Calculated properties

| compound | space group | theory | result |
|---|---|---|---|
| F7FrLa2 | No. 65 | r2SCAN meta-GGA | a-axis electron effective mass 0.55 m_e; electron m* (∥ c) 0.63 m_e; me*[010] 0.63 m_e |
| Ag2MgGaTe4 | I-4 | r2SCAN+rVV10 | volume per atom 31 Å3/atom |
| Ag2Na3RbSb2 | No. 6 | r2SCAN+rVV10 | principal EFG component Vzz at the Rb site -3.38 ×10²¹ V/m²; EFG asymmetry parameter η at the Rb site 0.28; unsigned quadrupole coupling constant (QCC) of Rb 10.9 MHz; highest zero-field quadrupole resonance frequency of the Rb nuclei 5.53 MHz; principal EFG component Vzz at the Ag site -17.8 ×10²¹ V/m²; EFG asymmetry parameter η at the Ag site 0.36 |
| AgBaS3Y | No. 12 | r2SCAN+rVV10 | principal EFG component Vzz at the Ag site -5.62 ×10²¹ V/m²; EFG asymmetry parameter η at the Ag site 0.30; principal EFG component Vzz at the Ba site 4.11 ×10²¹ V/m²; EFG asymmetry parameter η at the Ba site 0.98; unsigned quadrupole coupling constant (QCC) of Ba 23.5 MHz; highest zero-field quadrupole resonance frequency of the Ba nuclei 13.5 MHz |
| LaGa2Br5 | C2/c | r2SCAN+rVV10 | effective mass of holes in a direction inclined at 10° to [10−1] 0.52 m_e; effective mass of holes in the b direction 2.7 m_e; hole effective mass at 20° from the normal to the ab plane 3.4 m_e |
| SrAu5Sn2 | Immm | r2SCAN meta-GGA | mass density 11.9 g cm⁻³ |
| CuIrTe4 | No. 12 | r2SCAN+rVV10 | number of 3d electrons per copper atom in filled states 9.7; occupied Cu 3d band center relative to the Fermi level -3.21 eV; number of 5d electrons per iridium atom in filled states 8.1; occupied Ir 5d band center relative to the Fermi level -2.97 eV; number of 5s electrons per tellurium atom in filled states 1.9; occupied Te 5s band center relative to the Fermi level -11.72 eV |
| Ag2HfS6Sc2 | No. 162 | r2SCAN meta-GGA | calculated band gap Eg 1.3 eV |